DFT results

At the r2SCAN+rVV10 level, amorphous 26.6Ga₂O₃–36.7SiO₂–36.7ZnO (mol%) (remark: a learned potential made the glass) shows a dens. of 4.232 g cm⁻³, an E of 84.4 GPa, an average coordination number of the cations of 4.27, a mean bond length of 1.844 Å and a ΔE_f of -2.21 eV per atom.
At the r2SCAN+rVV10 level, amorphous 29.5Al₂O₃–30.2TiO₂–14.4B₂O₃–25.9SiO₂ (mol%) (remark: a learned potential made the glass) shows a dens. of 2.859 g cm⁻³, an E of 89.7 GPa, an average coordination number of the cations of 4.26, a mean bond length of 1.735 Å and a ΔE_f of -3.02 eV per atom.
At the r2SCAN+rVV10 level, amorphous Hf58Ti25Si10Ta7 oxide (remark: a learned potential made the glass) shows a dens. of 7.412 g cm⁻³, an E of 132 GPa, an average coordination number of the cations of 5.95, a mean bond length of 2.028 Å and a ΔE_f of -3.48 eV per atom.
According to r2SCAN+rVV10, amorphous 34.2Ta₂O₅–65.8HfO₂ (mol%) (remark: a learned potential made the glass) has a dens. of 8.535 g cm⁻³, an E of 116 GPa, an average coordination number of the cations of 6.11, a mean bond length of 2.043 Å and a ΔE_f of -3.34 eV per atom.
According to r2SCAN+rVV10, amorphous 61HfO₂–22Al₂O₃–17.1SiO₂ (mol%) (remark: a learned potential made the glass) has a dens. of 6.567 g cm⁻³, an E of 144 GPa, an average coordination number of the cations of 5.46, a mean bond length of 1.969 Å and a ΔE_f of -3.43 eV per atom.
According to a learned potential, amorphous Ge₃₀Ga₈S₆₂ has a dens. of 3.037 g cm⁻³, an atomic number density of 38.71 atoms/nm³ and a MCN of 2.785.
According to r2SCAN+rVV10, amorphous Si₄₂Sb₅Te₄₅S₈ (remark: a learned potential made the glass) has a dens. of 4.088 g cm⁻³, an E of 27.1 GPa, an average coordination number Z of 2.90, a mean bond length of 2.481 Å and a ΔE_f of -0.0232 eV per atom.
At the r2SCAN+rVV10 level, amorphous 36.1Ta₂O₅–63.9TiO₂ (mol%) (remark: a learned potential made the glass) shows a dens. of 6.086 g cm⁻³, an E of 96.0 GPa, an average coordination number of the cations of 5.58, a mean bond length of 1.942 Å and a ΔE_f of -3.13 eV per atom.